First-principles data

With r²SCAN+rVV10, we obtain for the etch step (*O)2SiF2 + NH3(g) → (*O)SiF2(NH2) + *OH (NH3 breaking the Si-O back bond; once the site has reacted with 1 HF) on SiO2 (amorphous, OH surface density 4.1/nm²) (Si site with initial bond lengths Si-F 1.57, 1.58 Å and Si-O 1.59, 1.61 Å, breaking the 1.59 Å bond, 1.45 nm² cell) (remark: one patch of a glass that a learned potential made; one site of one small amorphous model; other bonds change too; the saddle covers only part of the step; the surface is metastable, as it has a lower form) a transition-state shift in the cell's outward dipole moment, referenced to the surface before the step of 0.13 e Å. With r²SCAN+rVV10, we obtain for the etch step (*Si)GeH3 + H2O(g) → *SiH + GeH3(OH)(g) (H2O breaking the last Ge-Si back bond) on hydrogen-terminated silicon (111) with one Si-H bond per top-layer atom (periodic slab with a lateral area of 1.15 nm²) a transition-state shift in the cell's outward dipole moment, referenced to the surface before the step of 0.48 e Å, a transition-state Hirshfeld charge of the reacting silicon atom of -0.08 e, a transition-state Hirshfeld charge of the reacting germanium atom of 0.35 e, a transition-state Hirshfeld charge of the reacting oxygen atom of -0.16 e, a transition-state Hirshfeld charge of the reacting hydrogen atom of 0.09 e and a change in outward dipole moment per cell after the reaction step and removal of any gaseous product, relative to the surface before the step of 0.00 e Å. Calculations on the etch step (*Ge)2(*GeH)GeF + HF(g) + NH3(g) → (*Ge)(*GeH)GeF2 + *GeH + NH3(g) (HF breaking the Ge-Ge back bond, with NH3 as the proton's relay) on (100) germanium with a 2×1 dimer reconstruction and every dimer atom singly H-terminated (periodic slab with a lateral area of 1.28 nm²) with r²SCAN+rVV10 yield a change in outward dipole moment per cell after the reaction step and removal of any gaseous product, relative to the surface before the step of -0.16 e Å.